We ran PBEsol on a neutral F interstitial in SrCoAsO6 (space group P312) (27-atom cell) and found that its net spin magnetization integrated over the cell is 3 Bohr magnetons and its largest on-site spin moment is 0.945 Bohr magnetons. When ZrAuIn (space group F-43m) is calculated with r2SCANh, the calculated Eg is 0.9 eV. We ran optPBE-vdW on the (001) surface of WPt8 (space group I4/mmm) (7.8 Å film) (remark: doubtful: it includes the strain energy of another functional's geometry) and found that its surface energy γ is 2.2 J/m². We ran r2SCAN on a germanium-on-phosphorus substitution (Ge_P) in ordered Ga0.25Al0.75P0.25As0.75 (space group P3m1) (1 in 4) and found that its cell length a is 3.974 angstrom, its unit cell dimension c is 13.15 angstrom, its ⟨d⟩ from the doped site to its 4 NNs is 2.453 angstrom and its ΔV/V (per-atom volumes) is 0.994 %. We ran PBEsol on RbZnP (space group P-6m2) and found that its K0 is 40 GPa. We ran N12 on the (11-20) surface plane of PdCuSn2 (space group P-3m1) (4.1 Å film) (remark: doubtful) and found that its work function Φ is 4.0 eV. We ran PBEsol on the (100) surface plane of Pb4GeSe5 (space group I4) (9.5 Å film) and found that its surface energy γ is 0.3 J/m². We ran r2SCAN+rVV10 on a cobalt-on-nickel substitution (Co_Ni) in NiSi (space group Pmmn) (1 in 16) and found that its density of states within about 0.4 eV of the Fermi energy is 0.234 states/eV per atom. We ran PBEsol on Pt4Pd4Zn (space group I4/mmm) and found that its density of states within about 0.2 eV of the Fermi energy is 1.164 states/eV per atom. We ran PET-MAD-S 1.6 (machine-learned potential) on the (110) surface plane of ScIrGa2 (space group Cmcm) (3.8 Å film) and found that its surface energy γ is 1.8 J/m². When a neutral germanium-site vacancy (V_Ge) (site 2 of 11) in ordered Ge0.6875Si0.3125 (space group P3m1) (48-atom cell) is calculated with r2SCAN, the average outward movement of the atoms coordinating the defect site is -0.377 angstrom and the largest displacement of a host atom is 0.436 angstrom. We ran r2SCAN+D3(BJ) on a phosphorus-on-selenium substitution (P_Se) in Ta2Se (space group P4/nmm) (1 in 8) and found that its density of states within about 0.4 eV of the Fermi energy is 0.482 states/eV per atom. We ran MACE-MPA-0 (machine-learned potential) on YLu2AlLa12O4 (space group Pmm2) and found that its cell volume per atom is 27 Å3/atom. We ran r2SCAN+SOC on the (001) surface plane of Ca4Ir (space group I41/amd) (8.1 Å film) (remark: doubtful: it includes the strain energy of another functional's geometry) and found that its surface energy γ is 0.5 J/m². When a phosphorus-on-arsenic substitution (P_As) in Ca2ZnNAs (space group P4/mmm) (25% P) is calculated with LAK, the density of states within about 0.4 eV of the Fermi energy is 0.072 states/eV per atom. When a tantalum-on-vanadium substitution (Ta_V) (site 1 of 2) in V3Ru (space group Cmcm) (16.7% Ta) is calculated with r2SCAN, the cell length a is 6.061 angstrom, the b-axis length is 8.517 angstrom, the unit cell dimension c is 4.268 angstrom, the ⟨d⟩ from the doped site to its 14 NNs is 2.791 angstrom and the ΔV/V (per-atom volumes) is 4.688 %.